## pristine W(110), reaction HfCp(NMe2)3 → Hf(C5H5)(NMe2)2* + NMe2* (HfCp(NMe2)3 = (cyclopentadienyl)tris(dimethylamido)hafnium) at a full inhibitor layer of trimethylamine (bound by NMe3 → C3H8N* + ½ H2; 3.4 per nm²), less one molecule per cell,, 1.48 nm² cell, gas at 10 Pa
transition-state theory on rev-vdW-DF2//r2SCAN+rVV10 results
remark: not checked against measurements; from a constrained structure, not a true saddle; the final products' energy is unknown; the inhibitors move aside, over an unknown barrier; with estimated vibrations
log10(net TOF / s⁻¹) at 150 °C, without competing reactions: -36.3
log10(net TOF / s⁻¹) at 250 °C, without competing reactions: -30.8
log10(net TOF / s⁻¹) at 350 °C, without competing reactions: -26.9

## amorphous HfO2 with 6.7×10¹⁴ OH/cm², reaction OH* + PhPO3H2 → C6H6O3P* + H2O (with further changes of bonds; PhPO3H2 = phenylphosphonic acid), 1.19 nm² cell, gas at 10 Pa
transition-state theory on ωB97M-V//r2SCAN+rVV10 results
remark: r2SCAN+rVV10 missed its lab check on sticking probabilities; one patch of a glass that a learned potential made; other bonds change too; with estimated vibrations
log10(net TOF / s⁻¹) at 150 °C, without competing reactions: 4.3
log10(net TOF / s⁻¹) at 250 °C, without competing reactions: 4.3
log10(net TOF / s⁻¹) at 350 °C, without competing reactions: 4.2
log10(net TOF / s⁻¹) at 450 °C, without competing reactions: 4.2

## amorphous Si3N4 with 4.3 NH2 and 4.3 NH per nm², reaction [CHO2]* + HfCl4 → Cl* + [CHO2]HfCl3 at a full inhibitor layer of HCOOH (bound by HCOOH + NH2* → CHO2* + NH3; 4.3 per nm²), less one molecule per cell,, 1.16 nm² cell, gas at 10 Pa
transition-state theory on HSE06-D3(BJ)//r2SCAN+rVV10 results
remark: not checked against measurements; an unconfirmed saddle; its edge-sharing tetrahedra may be unusually reactive; one patch of a glass that a learned potential made; the slab has a lower form; with estimated vibrations
log10(net TOF / s⁻¹) at 150 °C, without competing reactions: -3.3
log10(net TOF / s⁻¹) at 250 °C, without competing reactions: 0.6
log10(net TOF / s⁻¹) at 350 °C, without competing reactions: 1.6

## pristine Cu(111), reaction Hf(NMe2)4 → Hf(NMe2)3* + NMe2* (Hf(NMe2)4 = tetrakis(dimethylamido)hafnium) at a full inhibitor layer of 1,3-dimethylimidazol-2-ylidene (bound by IMe → C5H7N2* + ½ H2; 3.4 per nm²), less one molecule per cell,, 1.48 nm² cell, gas at 10 Pa
transition-state theory on optB88-vdW//r2SCAN+rVV10 results
remark: not checked against measurements; the inhibitors move aside, over an unknown barrier; the product can fall back, so it assumes a further step that takes 1 s; with estimated vibrations
log10(net TOF / s⁻¹) at 150 °C, without competing reactions: -35.2
log10(net TOF / s⁻¹) at 250 °C, without competing reactions: -32.0
log10(net TOF / s⁻¹) at 350 °C, without competing reactions: -29.8

## methylated amorphous SiO2 (a model of SiOCH), with 2.8 Si-CH3 and 1.4 OH per nm², reaction O-H* + Ru(cymene)(chd) → O-Ru(chd)(cymene·H)* (Ru(cymene)(chd) = (1,3-cyclohexadiene)(p-cymene)ruthenium) at a full inhibitor layer of bis(dimethylamino)dimethylsilane (bound by SiMe2(NMe2)2 + H* → SiC4H12N* + C2H7N; 0.7 per nm²), 1.45 nm² cell, gas at 10 Pa
transition-state theory on r2SCAN+rVV10 results
remark: not checked against measurements; an unconfirmed saddle; one patch of a glass that a learned potential made; the product can fall back, so it assumes a further step that takes 1 s; the slab may have a lower form; with estimated vibrations
log10(net TOF / s⁻¹) at 150 °C, without competing reactions: -20.7
log10(net TOF / s⁻¹) at 250 °C, without competing reactions: -19.8
log10(net TOF / s⁻¹) at 350 °C, without competing reactions: -19.3

## bare Ru(0001), reaction [C2H3O2]* + TiCl4 → Cl* + [C2H3O2]TiCl3* at a full inhibitor layer of acetic acid (bound by AcOH → C2H3O2* + ½ H2; 7.6 per nm²), 1.57 nm² cell, gas at 10 Pa
transition-state theory on optB88-vdW//r2SCAN+rVV10 results
remark: not checked against measurements; a chelated product may be lower; a product has no bond to the surface, and might desorb; the adsorbed precursor is ionized, so this holds only at about one per cell; with estimated vibrations
log10(net TOF / s⁻¹) at 150 °C, without competing reactions: -15.8
log10(net TOF / s⁻¹) at 250 °C, without competing reactions: -12.9
log10(net TOF / s⁻¹) at 350 °C, without competing reactions: -10.9

## amorphous Al2O3 with 7.2×10¹⁴ OH/cm², reaction O-H* + MoCl5 → O-MoCl4* + HCl at a full inhibitor layer of pivalic acid (bound by tBuCOOH + OH* → C5H9O2* + H2O; 3.6 per nm²), less one molecule per cell,, 1.11 nm² cell, gas at 10 Pa
transition-state theory on HSE06-D3(BJ)//r2SCAN+rVV10 results
remark: not checked against measurements; from a constrained structure, not a true saddle; one patch of a glass that a learned potential made; the slab has a lower form; the true top may be higher; with estimated vibrations
log10(net TOF / s⁻¹) at 250 °C, without competing reactions: -4.8
log10(net TOF / s⁻¹) at 400 °C, without competing reactions: -4.2
log10(net TOF / s⁻¹) at 550 °C, without competing reactions: -3.9

## hydroxylated m-ZrO2(-111), bridging OH coverage 4.5 nm⁻², reaction O-H* + MoCl5 → O-MoCl4* + HCl at a full inhibitor layer of aniline (bound by aniline + OH* → C6H6N* + H2O; 2.3 per nm²), 1.33 nm² cell, gas at 10 Pa
transition-state theory on rev-vdW-DF2//r2SCAN+rVV10 results
remark: not checked against measurements; from a constrained structure, not a true saddle; the separated products may be too high; with estimated vibrations
log10(net TOF / s⁻¹) at 250 °C, without competing reactions: 0.4
log10(net TOF / s⁻¹) at 400 °C, without competing reactions: 0.8
log10(net TOF / s⁻¹) at 550 °C, without competing reactions: 0.6